Computed values

Nb$_2$NiSe$_4$S$_2$ (space group C2/m) / r2SCAN+rVV10 / elastic constant C$_{44}$ 24.3 GPa / elastic constant C$_{55}$ 8.5 GPa / elastic constant C$_{66}$ 8.2 GPa / elastic constant C$_{15}$ 4.5 GPa / elastic constant C$_{25}$ -0.1 GPa / elastic constant C$_{35}$ 6.1 GPa
BiTeBr (space group P3m1) / r2SCAN shifted to the HSE06 gap with spin–orbit coupling / computed absorption edge offset above E$_g$ 0.06 eV / direct-transition absorption onset at α = 10 × 10⁴ cm⁻¹ 1.50 eV / 589 nm absorption coefficient due to k-conserving transitions 20 per μm / maximum theoretical PV efficiency for a 0.5-micrometer-thick absorber (direct absorption only) 23.0 %
Y$_2$Ir$_3$Pd$_2$B$_4$ (space group Fmmm), Ir-193 Moessbauer spectrometry / r²SCAN / ⟨δ⟩ relative to Ir metal 0.80 mm/s
CaRh$_2$O$_4$ (space group Fd$\bar{3}$m) / r2SCAN shifted to the HSE06 gap / long-wavelength index of refraction 2.34 / clamped-ion dielectric permittivity ε(∞) 5.46 / n(589 nm) 2.45 / Abbe's number 15 / direct-transition absorption onset at α = 1 × 10⁴ cm⁻¹ 3.42 eV / computed absorption edge offset above E$_g$ 0.30 eV
MoCr$_4$Ir (space group F$\bar{4}$3m) / r²SCAN / plasma frequency 3.52 eV / RMS Fermi velocity 2.48 ×10⁵ m/s / ρλ 11.2 ×10⁻¹⁶ Ω m²
BaMg$_2$Pd$_3$ (space group P6/mmm) / r²SCAN / L* 79 / color coordinate a* 4 / CIELAB b* (+ yellow, − blue) 2 / chroma C* 4
Ac2N2Te (space group C2/c) / HSE06 / computed minimum direct band gap 1.71 eV / computed energy gap including spin-orbit interaction 1.34 eV / computed minimum direct band gap with spin-orbit coupling 1.71 eV
Ta$_2$Ni$_9$Ge (space group P4/mmm) / r²SCAN / mean Bader atomic volume of tantalum 12.3 Å³ / mean Bader atomic volume of nickel 11.4 Å³ / mean Bader atomic volume of germanium 13.3 Å³
Zr$_3$Cu$_9$Al$_2$ (space group Immm) / r²SCAN / electron occupation of the 4d subshell per zirconium atom 3.2 / barycentre of the filled part of the Zr 4d band referenced to the Fermi energy -2.22 eV / electron occupation of the 3d subshell per copper atom 9.7 / barycentre of the filled part of the Cu 3d band referenced to the Fermi energy -3.40 eV / electron occupation of the 3p subshell per aluminum atom 2.7 / barycentre of the filled part of the Al 3p band referenced to the Fermi energy -3.43 eV
YGaAl$_4$ (space group Immm) / r²SCAN / electron occupation of the 4d subshell per yttrium atom 2.6 / barycentre of the filled part of the Y 4d band referenced to the Fermi energy -2.46 eV / electron occupation of the 4s subshell per gallium atom 1.2 / barycentre of the filled part of the Ga 4s band referenced to the Fermi energy -5.62 eV / electron occupation of the 4p subshell per gallium atom 1.8 / barycentre of the filled part of the Ga 4p band referenced to the Fermi energy -3.88 eV
Zn$_2$GeSe$_4$ (space group I$\bar{4}$2m) / HSE06 / computed minimum direct band gap 2.53 eV / computed energy gap including spin-orbit interaction 2.40 eV / computed minimum direct band gap with spin-orbit coupling 2.40 eV
GdIrH3 (space group Cmcm) / r²SCAN / saturation magnetic polarisation J$_s$ 1.58 T / spin polarization ratio at the Fermi level 11 %
Ni$_2$Pt$_2$GeSi (space group P4mm) / r²SCAN / plasma frequency 3.65 eV / RMS Fermi velocity 7.68 ×10⁵ m/s / ρλ 28.8 ×10⁻¹⁶ Ω m² / plasma frequency along the direction where it is lowest 3.27 eV / largest intraband plasma frequency 3.82 eV / resistivity–mean free path product along the best axis 26.7 ×10⁻¹⁶ Ω m²
Fe$_2$GaCl$_8$ (space group Cm) / HSE06 / computed E$_{gap}$ 1.34 eV
Na4Ni3MnO8 (space group C2/m) / r2SCAN+U / CBM effective mass 3.10 m_e
Ca$_2$Rh$_3$IrSb$_4$ (space group P$\bar{4}$m2) / r²SCAN / net magnetic moment μ 0.02 Bohr magnetons per atom
Rb$_3$H$_3$P$_2$O$_8$ (space group C2/m) / r²SCAN / average volume per atom 14.2 Å³/atom
CdFeTi(PO$_4$)$_3$ (space group R3c) / r2SCAN+U / electron occupation of the 4d subshell per cadmium atom 9.9 / band center ε_4d − E$_{VBM}$ of occupied Cd states -6.39 eV / electron occupation of the 3d subshell per iron atom 5.6 / band center ε_3d − E$_{VBM}$ of occupied Fe states -5.59 eV / electron occupation of the 3d subshell per titanium atom 1.9 / band center ε_3d − E$_{VBM}$ of occupied Ti states -4.13 eV
K$_2$Tl$_3$PuO$_6$ (space group C2/m) / r²SCAN / CBM effective mass 3.90 m_e
Pt9GaAl2 (space group P4/mmm) / r²SCAN / ε$_2$ at 0.5 eV excluding the intraband (Drude) term 16 / ε$_2$ at 0.75 eV excluding the intraband (Drude) term 18 / ε$_2$ at 1 eV excluding the intraband (Drude) term 23 / ε$_2$ at 1.25 eV excluding the intraband (Drude) term 27 / ε$_2$ at 1.5 eV excluding the intraband (Drude) term 24 / ε$_2$ at 2 eV excluding the intraband (Drude) term 41
Ca2Ni3Cu (space group R-3m) / r²SCAN / computed E$_{gap}$ 0.00 eV
Ca$_2$Au$_4$ZnSi$_3$ (space group P$\bar{4}$m2) / r²SCAN / optical absorption per unit volume of a small spherical particle in water between 400 and 700 nm 23 μm²/μm³ / optical absorption per unit volume of a small spherical particle in water between 700 and 1350 nm 6.8 μm²/μm³
NaCoPu$_2$O$_8$ (space group Cmmm) / r²SCAN / d$_{NN}$(Pu–O) 1.86 Å / d$_{NN}$(Co–O) 1.96 Å / d$_{NN}$(Na–O) 2.14 Å
MnCu$_3$ (space group P6$_3$/mmc) / r²SCAN / ΔE$_f$ -0.01 eV/atom